Calculated properties

gaseous AuMe(N2), name: (dinitrogen)(methyl)gold by binary-encounter-Bethe (BEB) theory on G0W0 levels//ωB97X-D3(BJ) (remark: not checked against measurements) => maximum total electron-impact ionization cross section 13.3 Å², energy of the electron-impact ionisation cross-section maximum 78 eV
gaseous CoMe2, name: dimethylcobalt by binary-encounter-Bethe (BEB) theory on G0W0 levels//ωB97X-D3(BJ) (remark: not checked against measurements) => maximum total electron-impact ionization cross section 10.2 Å², energy of the electron-impact ionisation cross-section maximum 84 eV
gaseous MgI, name: magnesium monoiodide by binary-encounter-Bethe (BEB) theory on Hartree-Fock orbitals with an ωB97M-V threshold (remark: this method missed its lab check) => maximum total electron-impact ionization cross section 9.50 Å²
gaseous MoCl2(NCMe)2, name: bis(acetonitrile)dichloromolybdenum by binary-encounter-Bethe (BEB) theory on G0W0 levels//ωB97X-D3(BJ) (remark: not checked against measurements) => maximum total electron-impact ionization cross section 29.2 Å², energy of the electron-impact ionisation cross-section maximum 67 eV
gaseous ZnH2, name: zinc dihydride by binary-encounter-Bethe (BEB) theory on G0W0 levels//ωB97X-D3(BJ) (remark: this method missed its lab check) => maximum total electron-impact ionization cross section 4.09 Å²
gaseous Ti(C5Me5)(OMe)3, name: trimethoxo(pentamethylcyclopentadienyl)titanium by binary-encounter-Bethe (BEB) theory on G0W0 levels//ωB97X-D3(BJ) (remark: not checked against measurements) => maximum total electron-impact ionization cross section 46.2 Å², energy of the electron-impact ionisation cross-section maximum 76 eV
gaseous BOI, name: iodooxoboron by binary-encounter-Bethe (BEB) theory on G0W0 levels//ωB97X-D3(BJ) (remark: this method missed its lab check) => maximum total electron-impact ionization cross section 7.63 Å²
gaseous HfCl3(OCH2CF3), name: trichloro(2,2,2-trifluoroethoxo)hafnium by binary-encounter-Bethe (BEB) theory on G0W0 levels//ωB97X-D3(BJ) (remark: not checked against measurements) => maximum total electron-impact ionization cross section 22.2 Å², energy of the electron-impact ionisation cross-section maximum 84 eV